First-principles data

Calculations on K2Li4LaAcAs4 [C2/m] ((001)-plane biaxial strain: +1%, cell clamped out of plane) with GGA-PBEsol yield an energy relative to the unstrained structure of 1.143 meV atom⁻¹ and a mean in-plane stress σ$_{∥}$ (positive = tensile) of 0.727 GPa.